DFT results

Crystal, Space group, Case, Functional, Lowest of the three local vibrational mode energies of B (host atoms fixed) [meV], Energy quantum of the second-highest of the three localised boron vibrations with the host held fixed [meV], Highest of the three localised-mode energies of boron (frozen host) [meV]
Ni2Al3, P-3m1, "B bound to the Ni vacancy, B coordinated by 8 Al and 3 Ni", DFT (r2SCAN), 35, 35, 37